{"formula": "bare Ir(111) surface", "case": "O atom (bonded to H and C) of intact adsorbed EtCOOH, 0.98 nm⁻² coverage", "xc": "r2SCAN on r2SCAN+rVV10 geometries", "ground-state partial charge on O from Bader analysis [e]": -1.23, "atoms-in-molecules (AIM) charge on O with the core vacancy present and its charge counted [e]": -0.79, "screening electrons gained by the adsorbate with the core hole (Bader count, which overstates charge transfer)": 0.53}
{"formula": "amorphous In-Ga-Zn-O (In:Ga:Zn = 4:2:3)", "case": "In atom (bonded to 6 O; to 5 O without the defect; 3.93 Å from the defect) at interstitial H (charge -1; as H on metal; nearest metals In at 1.9 Å, Ga at 2.0 Å, Ga at 2.1 Å, Ga at 2.8 Å and Zn at 3.4 Å)", "xc": "LAK on r2SCAN geometries", "remark": "such values missed their lab check, which had only other elements; a learned potential made the glass; usually not the lowest form at this charge", "C_Q (e²qQ/h) of ¹¹⁵In [MHz]": 243}
{"formula": "the reaction Al(Me-amd)(CH3)* → Al(Me-amd)* + CH3* on Ru(0001)", "case": "Me-amd: N,N'-dimethylacetamidinate", "xc": "r2SCAN+rVV10//rev-vdW-DF2", "remark": "this method puts whole depositions too far uphill", "ΔE_rxn (species adsorbed separately) [eV]": 0.02}
{"formula": "tetragonal (P42/nmc) HfO2 with Al on 6.25% of the cation sites and Ta on 6.25% of the cation sites", "case": "clamped to the polar phase's (001) plane at +2% biaxial strain, in its own lowest orientation, one quasi-random Hf28Al2Ta2O64 cell", "xc": "r2SCAN", "remark": "the same calculation in r2SCAN+rVV10 missed its lab check; the tetragonal cell is distorted, and is tetragonal only on average", "direction-averaged clamped-strain static permittivity": 32.5, "ε⊥ at constant strain (4-fold axis in-plane)": 35.5, "lowest principal static dielectric constant at constant strain": 17.0, "second-largest principal static permittivity at constant strain": 35.0, "highest principal static relative permittivity at constant strain": 45.5}